First-principles data

## SiO2-La2O3-Al2O3 glass (molar ratio 75:16.2:8.8)
r²SCAN+rVV10 results
remark: a learned potential made the glass
density: 3.62 g/cm³

## amorphous Zr57Al27Y16 oxynitride with 10% N
r²SCAN+rVV10 results
remark: a learned potential made the glass
density: 5.08 g/cm³

## Te59.3Se16.7Sb14Ga10 glass
a learned potential results
density: 5.608 g/cm³
atomic number density: 29.921 atoms/nm³
average CN: 2.804

## Si0.7La0.25Mg0.05O0.71N0.74 glass
r²SCAN+rVV10 results
remark: a learned potential made the glass
density: 3.980 g/cm³
elastic modulus (E): 122.418 GPa
mean cationic coordination number ⟨CN⟩: 4.820
mean nearest-neighbour bond distance: 2.052 Å
E_form: -2.188 eV atom⁻¹

## Se57Ge26Sb17 glass
r²SCAN+rVV10 results
remark: a learned potential made the glass
density: 4.813 g/cm³
elastic modulus (E): 21.479 GPa
mean coordination number (MCN): 2.707
mean nearest-neighbour bond distance: 2.507 Å
E_form: -0.164 eV atom⁻¹

## amorphous Si62Al38 oxynitride with 15% N
r²SCAN+rVV10 results
remark: a learned potential made the glass; the cells have voids
density: 2.67 g/cm³

## amorphous Y81Al19 oxide
r²SCAN+rVV10 results
remark: a learned potential made the glass
density: 4.83 g/cm³

## Si0.77Ca0.23O0.67N0.73 glass
r²SCAN+rVV10 results
remark: a learned potential made the glass
density: 2.82 g/cm³

## amorphous Ti57Cu33B10
r2SCAN results
remark: a learned potential made the glass
density: 5.79 g/cm³

## Te63Sb37 glass
r²SCAN+rVV10 results
remark: a learned potential made the glass
density: 5.899 g/cm³
elastic modulus (E): 21.776 GPa
mean coordination number (MCN): 2.639
mean nearest-neighbour bond distance: 2.899 Å
E_form: 0.002 eV atom⁻¹

## Se52Ag24As24 glass
r²SCAN+rVV10 results
remark: a learned potential made the glass
density: 5.683 g/cm³
elastic modulus (E): 26.007 GPa
mean coordination number (MCN): 3.620
mean nearest-neighbour bond distance: 2.606 Å
E_form: -0.044 eV atom⁻¹

## Si0.56Mg0.44O1.12N0.3 glass
r²SCAN+rVV10 results
remark: a learned potential made the glass
density: 2.827 g/cm³
elastic modulus (E): 120.681 GPa
mean cationic coordination number ⟨CN⟩: 4.322
mean nearest-neighbour bond distance: 1.854 Å
E_form: -2.573 eV atom⁻¹

## B20Ni50Ta30 glass
r2SCAN results
remark: a learned potential made the glass
density: 12.1 g/cm³

## HfO2-Ta2O5-SiO2 glass (molar ratio 60.6:14.3:25.1)
r²SCAN+rVV10 results
remark: a learned potential made the glass
density: 7.293 g/cm³
elastic modulus (E): 107.979 GPa
mean cationic coordination number ⟨CN⟩: 5.646
mean nearest-neighbour bond distance: 1.994 Å
E_form: -3.346 eV atom⁻¹

## Si0.42Al0.35Y0.23O1.44N0.18 glass
a learned potential results
density: 3.291 g/cm³
atomic number density: 77.231 atoms/nm³
mean cationic coordination number: 4.686

## amorphous As38Si29Se33
r²SCAN+rVV10 results
remark: a learned potential made the glass
density: 3.80 g/cm³

## SiO2-Al2O3 glass (molar ratio 85.1:14.9)
r²SCAN+rVV10 results
remark: a learned potential made the glass; the cells have voids
density: 2.33 g/cm³

## HfO2-Ta2O5-BaO glass (molar ratio 67.5:20.5:12)
r²SCAN+rVV10 results
remark: a learned potential made the glass
density: 8.494 g/cm³
elastic modulus (E): 118.527 GPa
mean cationic coordination number ⟨CN⟩: 6.523
mean nearest-neighbour bond distance: 2.178 Å
E_form: -3.457 eV atom⁻¹

## HfO2-SrO glass (molar ratio 53:47)
r²SCAN+rVV10 results
remark: a learned potential made the glass
density: 6.84 g/cm³

## amorphous In66Sn23Zr11 oxide
r²SCAN+rVV10 results
remark: a learned potential made the glass
density: 6.67 g/cm³

## HfO2-ZrO2-TiO2-Al2O3 glass (molar ratio 57.9:21.1:15.8:5.3)
r²SCAN+rVV10 results
remark: a learned potential made the glass
density: 7.335 g/cm³
elastic modulus (E): 134.359 GPa
mean cationic coordination number ⟨CN⟩: 6.131
mean nearest-neighbour bond distance: 2.070 Å
E_form: -3.599 eV atom⁻¹

## Zr0.9La0.1ON0.64 glass
r²SCAN+rVV10 results
remark: a learned potential made the glass
density: 5.60 g/cm³

## Hf0.44Al0.29Si0.17Zr0.1O1.37N0.32 glass
r²SCAN+rVV10 results
remark: a learned potential made the glass
density: 6.282 g/cm³
elastic modulus (E): 135.703 GPa
mean cationic coordination number ⟨CN⟩: 5.218
mean nearest-neighbour bond distance: 1.987 Å
E_form: -3.026 eV atom⁻¹

## SiO2-La2O3 glass (molar ratio 81.7:18.3)
a learned potential results
density: 3.558 g/cm³
atomic number density: 66.291 atoms/nm³
mean cationic coordination number: 4.880